Computed values

When the •Si≡C3 defect near the SiO<sub>2</sub>/4H-SiC(1-100) interface (site 0.4 Å into 4H-SiC from slab interface 2) is calculated with DFT (r2SCAN) (remark: one site in one model; shallow levels aren't counted; a nearby site is lower; a lower state of another sort isn't counted), the stable charge with the Fermi level at the VBM of 4H-SiC is 1 e and the stable charge with the Fermi level at the CBM of 4H-SiC is -1 e.